Calculated properties

Calculations on rhombohedral Zn₂Sn₂SSe₃ (R3m) with DFT (r2SCAN) yield a theoretical smallest valence-to-conduction band gap at the same k-point of 0.855 eV.

With hybrid DFT (HSE06), we obtain for In2SnI4 (C2/m) (at 2 GPa) a theoretical smallest valence-to-conduction band gap at the same k-point of 0.840 eV.